First-principles data

The type A step (close-packed edge, {100}-type riser) between (111) terraces of Co (Fm-3m) (vicinal (557), 12.0 Å terraces, step height 1 ML, no reconstruction, avg. over Co sites with CN = 9 for r_cut = 2.94 Å) was studied in PBEsol, where its atomic shift from the bulk-truncated position perpendicular to the vicinal plane (positive toward the vacuum) equals -0.04 Å, its average relative bond-length change Δd/d_bulk equals -0.9 %, its occupied d-band center relative to the Fermi level equals -2.08 eV and its magnetic moment on the atom equals 1.71 μB.